DFT results

Q: What does DFT-HSE06 give for TaNbGaB in No. 8?
A: The near-Fermi-level density of states (DOS, window half-width ≈ 0.4 eV) is 0.270 states/eV per atom and the highest phonon frequency at q = 0 for the cell used in the calculation is 731.1 cm-1.

Task: estimate the optB86b-vdW result for MgSi in No. 62.
Answer: near-Fermi-level density of states (DOS, window half-width ≈ 0.4 eV) 0.288 states/eV per atom

Q: What does PBEsol+SOC give for MgMnPt₂ in No. 47 (pressurized to 4.5 GPa)?
A: The near-Fermi-level density of states (DOS, window half-width ≈ 0.4 eV) is 0.390 states/eV per atom, the largest atomic spin magnetic moment is 3.768 Bohr magnetons and the highest atom-resolved orbital moment mL in absolute value is 0.031 Bohr magnetons.

Task: estimate the DFT (LDA) result for Ca₄Pt₂FeNiN₂ in No. 139.
Answer: near-Fermi-level density of states (DOS, window half-width ≈ 0.4 eV) 0.497 states/eV per atom, DOS spin polarization near EF -21.12 % and largest atomic spin magnetic moment 1.393 Bohr magnetons

Q: What does optB88-vdW give for Si₁₀GeC in No. 8?
A: The near-Fermi-level density of states (DOS, window half-width ≈ 0.4 eV) is 0.065 states/eV per atom.

Q: What does MVS give for ZrTiFeAl₃ in No. 160?
A: The near-Fermi-level density of states (DOS, window half-width ≈ 0.4 eV) is 0.681 states/eV per atom, the DOS spin polarization near EF is -20.79 % and the largest atomic spin magnetic moment is 2.657 Bohr magnetons.

Task: estimate the DFT-r2SCAN result for Ba2Ga3Si in Amm2.
Answer: near-Fermi-level density of states (DOS, window half-width ≈ 0.4 eV) 0.519 states/eV per atom

Q: What does DFT-PBEsol give for Rb₃WS₄ in No. 217?
A: The near-Fermi-level density of states (DOS, window half-width ≈ 0.4 eV) is 0.541 states/eV per atom, the elastic tensor component C11 is 41.58 GPa, the elastic tensor component C12 is 3.84 GPa, the elastic tensor component C44 is -4.44 GPa and the highest phonon frequency at q = 0 for the cell used in the calculation is 426.6 cm-1.

Task: estimate the DFT (LDA) result for Zr3Te2S2Se2 in Cm.
Answer: near-Fermi-level density of states (DOS, window half-width ≈ 0.4 eV) 0.235 states/eV per atom

Task: estimate the DFT-PBEsol result for Y2Rh4GaB3C2 in Amm2.
Answer: near-Fermi-level density of states (DOS, window half-width ≈ 0.4 eV) 0.395 states/eV per atom and highest phonon frequency at q = 0 for the cell used in the calculation 1230 cm-1

Q: What does DFT-r2SCAN give for LaCu₂ZnHg in No. 22?
A: The near-Fermi-level density of states (DOS, window half-width ≈ 0.4 eV) is 0.583 states/eV per atom and the highest phonon frequency at q = 0 for the cell used in the calculation is 211.1 cm-1.

Q: What does DFT-HSE06 give for LaCuAl in Imm2?
A: The near-Fermi-level density of states (DOS, window half-width ≈ 0.4 eV) is 0.517 states/eV per atom.

Task: estimate the DFT-HSE06 result for ordered VSi₀.₅Ge₀.₅ in No. 4.
Answer: near-Fermi-level density of states (DOS, window half-width ≈ 0.4 eV) 0.370 states/eV per atom, isotropic shear modulus μ (Hill approximation) 72.32 GPa, polycrystalline Young's modulus (Hill) 192.0 GPa, highest phonon frequency at q = 0 for the cell used in the calculation 459.1 cm-1, ΔE_mix vs. P213 VGe and P213 VSi 8.808 meV atom⁻¹ and Poisson's ratio (Hill) 0.328

Q: What does DFT-HSE06 give for MoRh₂Cu in No. 139?
A: The near-Fermi-level density of states (DOS, window half-width ≈ 0.4 eV) is 0.397 states/eV per atom and the highest phonon frequency at q = 0 for the cell used in the calculation is 256.1 cm-1.

Q: What does PBEsol+SOC give for CrAu₂ in No. 69?
A: The near-Fermi-level density of states (DOS, window half-width ≈ 0.4 eV) is 0.557 states/eV per atom, the largest atomic spin magnetic moment is 3.329 Bohr magnetons and the highest atom-resolved orbital moment mL in absolute value is 0.005 Bohr magnetons.

Task: estimate the SOGGA result for HfTiMoCu in No. 44.
Answer: near-Fermi-level density of states (DOS, window half-width ≈ 0.4 eV) 0.740 states/eV per atom